{"formula": "orthorhombic PdCaP2O7", "sg": "No. 74", "xc": "r2SCAN meta-GGA", "hole polaron binding energy [meV]": 283}